Computed values

crystal & symmetry & system & functional & remark & E_f [eV] \\
\hline
VW & Pm-3m & neutral B interstitial, 32-atom cell, W-rich & DFT-LDA & doubtful: it includes the strain energy of another functional's geometry & 0.45 \\
Ca6NbO8 & Fm-3m & neutral Ca vacancy, 30-atom cell, from the pure elements & GGA-PBEsol & - & 1.33 \\
TiW2MoAl12 & Pmm2 & neutral O interstitial, 32-atom cell, from the pure elements & LAK & doubtful: it includes the strain energy of another functional's geometry & -1.30 \\
Zr₄TaNb₃N₈ & Amm2 & neutral nitrogen vacancy (next to 1 Nb, 1 Ta and 4 Zr), 32-atom supercell, elemental reference states & MACE-MPA-0 (machine-learned potential) & - & 2.39 \\